First-principles data

[DFT (PBEsol)] Mo2Ta(100) slab (Fmmm, #69), 7.9 Å film: mean distance to the closest neighbouring atom = 2.631 Å, vertical distance between the film's topmost and bottommost nuclei = 6.249 Å, minimum interatomic distance = 2.573 Å